DFT results

DFT-HSE06 predicts that a bismuth-on-tellurium substitution (3-fold site) in a sheet of GeSb₂Se₂Te₂ (substituted fraction x = 1/8) has a computed energy of the lowest unoccupied state relative to the highest occupied state of 0.046 eV and a largest on-site spin moment of 0.203 Bohr magnetons.

DFT-PBE predicts that the neutral arsenic self-interstitial in anduoite (ruthenium diarsenide) (cell size N_atoms = 24) (remark: doubtful) has a computed energy of the lowest unoccupied state relative to the highest occupied state of 0.000 eV.